First-principles data

PBEsol+DMFT gives cubic TaMn in Pm-3m a largest paramagnetic-state d-shell local moment at long times of 0.061 μB, a largest unscreened (instantaneous) d-shell local moment of 1.752 μB and a quasiparticle mass renormalization of 1.167. PBEsol+DMFT gives monoclinic Ti2Mo in C2/m a largest paramagnetic-state d-shell local moment at long times of 0.173 μB, a largest unscreened (instantaneous) d-shell local moment of 1.743 μB and a quasiparticle mass renormalization of 1.171. PBEsol+DMFT predicts that LiScNiGe in F-43m (on the lattice of LiScNiSi) has a largest paramagnetic-state d-shell local moment at long times of 0.000 μB and a largest unscreened (instantaneous) d-shell local moment of 0.987 μB. PBEsol+DMFT predicts that tetragonal Ti2HfNbC4 in P4mm (at the lattice parameters of Ti2TaNbC4) has a largest paramagnetic-state d-shell local moment at long times of 0.051 μB, a largest unscreened (instantaneous) d-shell local moment of 1.641 μB and a quasiparticle mass renormalization of 1.042. PBEsol+DMFT gives monoclinic Ba2NiGe in Cm a largest paramagnetic-state d-shell local moment at long times of 0.060 μB, a largest unscreened (instantaneous) d-shell local moment of 0.932 μB and a quasiparticle mass renormalization of 1.110. PBEsol+DMFT gives Hf4PdAg in Cmmm a largest paramagnetic-state d-shell local moment at long times of 0.009 μB, a largest unscreened (instantaneous) d-shell local moment of 0.760 μB and a quasiparticle mass renormalization of 1.003. PBEsol+DMFT predicts that NiAs-type NbS in P63/mmc (started as NiAs type) has a largest paramagnetic-state d-shell local moment at long times of 0.118 μB, a largest unscreened (instantaneous) d-shell local moment of 1.687 μB and a quasiparticle mass renormalization of 1.111. PBEsol+DMFT gives T′-lanthanum cuprate in I4/mmm a largest paramagnetic-state d-shell local moment at long times of 0.152 μB, a largest unscreened (instantaneous) d-shell local moment of 0.728 μB and a quasiparticle mass renormalization of 1.453. PBEsol+DMFT predicts that 3R-copper aluminum oxide (-2% (11-20) biaxial strain) has a largest paramagnetic-state d-shell local moment at long times of 0.005 μB and a largest unscreened (instantaneous) d-shell local moment of 0.377 μB. PBEsol+DMFT gives orthorhombic La2Rh2Sb in Immm a largest paramagnetic-state d-shell local moment at long times of 0.045 μB, a largest unscreened (instantaneous) d-shell local moment of 1.180 μB and a quasiparticle mass renormalization of 1.062. PBEsol+DMFT gives BaRh2GaAs in I4mm (+0.5% biaxial strain in the (100) plane) a largest paramagnetic-state d-shell local moment at long times of 0.039 μB, a largest unscreened (instantaneous) d-shell local moment of 1.174 μB and a quasiparticle mass renormalization of 1.067. PBEsol+DMFT gives monoclinic CrCuTe4 in P2/m a largest paramagnetic-state d-shell local moment at long times of 3.376 μB and a largest unscreened (instantaneous) d-shell local moment of 3.594 μB. PBEsol+DMFT predicts that rhombohedral SrCa3Rh6Mg2 in R3m has a largest paramagnetic-state d-shell local moment at long times of 0.103 μB, a largest unscreened (instantaneous) d-shell local moment of 1.062 μB and a quasiparticle mass renormalization of 1.197. PBEsol+DMFT gives zircon-type lutetium orthovanadate in I4_1/amd (uniaxially strained by -1.2% along [001]) a largest paramagnetic-state d-shell local moment at long times of 0.022 μB and a largest unscreened (instantaneous) d-shell local moment of 1.478 μB. PBEsol+DMFT gives orthorhombic Mn2C in Pnnm a largest paramagnetic-state d-shell local moment at long times of 1.912 μB and a largest unscreened (instantaneous) d-shell local moment of 2.640 μB. PBEsol+DMFT predicts that cubic ZrNi4Cu in F-43m has a largest paramagnetic-state d-shell local moment at long times of 0.100 μB, a largest unscreened (instantaneous) d-shell local moment of 1.013 μB and a quasiparticle mass renormalization of 1.499. PBEsol+DMFT gives Mg2Nb2IBr7 in Cm a largest paramagnetic-state d-shell local moment at long times of 1.174 μB and a largest unscreened (instantaneous) d-shell local moment of 1.845 μB. PBEsol+DMFT gives tetragonal WCo in P4/mmm a largest paramagnetic-state d-shell local moment at long times of 0.157 μB, a largest unscreened (instantaneous) d-shell local moment of 1.469 μB and a quasiparticle mass renormalization of 1.277. PBEsol+DMFT gives orthorhombic Ba2PdCuP2 in Amm2 a largest paramagnetic-state d-shell local moment at long times of 0.025 μB, a largest unscreened (instantaneous) d-shell local moment of 0.650 μB and a quasiparticle mass renormalization of 1.010. PBEsol+DMFT predicts that Co3Ir in P-6m2 has a largest paramagnetic-state d-shell local moment at long times of 0.866 μB, a largest unscreened (instantaneous) d-shell local moment of 1.653 μB and a quasiparticle mass renormalization of 2.187. PBEsol+DMFT predicts that Hf2Ti2Al3 in P6/mmm has a largest paramagnetic-state d-shell local moment at long times of 0.179 μB, a largest unscreened (instantaneous) d-shell local moment of 1.637 μB and a quasiparticle mass renormalization of 1.134. PBEsol+DMFT predicts that tetragonal Ni2PdZn3 in P4/mmm has a largest paramagnetic-state d-shell local moment at long times of 0.051 μB, a largest unscreened (instantaneous) d-shell local moment of 0.883 μB and a quasiparticle mass renormalization of 1.173. PBEsol+DMFT predicts that trigonal CaMn2P2 in P-3m1 (uniaxially strained by +1.5% along [0001], zero transverse strain) has a largest paramagnetic-state d-shell local moment at long times of 3.018 μB and a largest unscreened (instantaneous) d-shell local moment of 3.311 μB. PBEsol+DMFT predicts that tetragonal InMnP in P4/nmm (at the lattice parameters of MgMnP) has a largest paramagnetic-state d-shell local moment at long times of 0.774 μB, a largest unscreened (instantaneous) d-shell local moment of 1.976 μB and a quasiparticle mass renormalization of 1.831. PBEsol+DMFT predicts that cubic TaMnCoAl in F-43m (at 4.5 gigapascals) has a largest paramagnetic-state d-shell local moment at long times of 0.069 μB and a largest unscreened (instantaneous) d-shell local moment of 1.704 μB. PBEsol+DMFT gives orthorhombic Ni5Ag in Cmmm (at the lattice parameters of Ni5In) a largest paramagnetic-state d-shell local moment at long times of 0.452 μB, a largest unscreened (instantaneous) d-shell local moment of 1.035 μB and a quasiparticle mass renormalization of 2.712. PBEsol+DMFT predicts that Mn2Ge in I4/mmm has a largest paramagnetic-state d-shell local moment at long times of 2.078 μB and a largest unscreened (instantaneous) d-shell local moment of 2.730 μB. PBEsol+DMFT gives B11 TiAu in P4/nmm a largest paramagnetic-state d-shell local moment at long times of 0.101 μB, a largest unscreened (instantaneous) d-shell local moment of 1.656 μB and a quasiparticle mass renormalization of 1.147. PBEsol+DMFT predicts that orthorhombic vanadium diselenide in Pbca has a largest paramagnetic-state d-shell local moment at long times of 1.279 μB, a largest unscreened (instantaneous) d-shell local moment of 2.160 μB and a quasiparticle mass renormalization of 2.713. PBEsol+DMFT gives cubic ZnNi2Sb in Fm-3m (at the lattice parameters of MgNi2Sb) a largest paramagnetic-state d-shell local moment at long times of 0.029 μB, a largest unscreened (instantaneous) d-shell local moment of 0.902 μB and a quasiparticle mass renormalization of 1.224. PBEsol+DMFT predicts that tetragonal Mn3AgAs in P-4m2 has a largest paramagnetic-state d-shell local moment at long times of 3.630 μB and a largest unscreened (instantaneous) d-shell local moment of 3.749 μB. PBEsol+DMFT predicts that Ta2HfVN4 in P4mm has a largest paramagnetic-state d-shell local moment at long times of 1.021 μB, a largest unscreened (instantaneous) d-shell local moment of 1.964 μB and a quasiparticle mass renormalization of 1.881.